- HgCd2MgTe4 (space group Cm, monoclinic): PBE mass density 5.546 g/cc, average nearest-neighbor distance 2.843 Å, length of lattice vector a 15.48 Å, unit-cell parameter b 4.678 Å, lattice parameter c 8.064 Å, β (conventional cell) 100.1 degrees